Formula & Case & Method & Mean Bader charge of Nd [e] & Mean Bader charge of Zr [e] & Mean Bader charge of O [e] \\
\hline
vacancy-compensated Nd-doped ZrO2 in the antipolar Pbca structure, 6.25% Nd on cation sites, 1.56% V_O on O sites & 0% biaxial strain relative to the polar phase's (111) plane, lowest-energy orientation for this phase, one Zr30Nd2O63 SQS cell & r²SCAN+rVV10 & 2.20 & 2.69 & -1.35 \\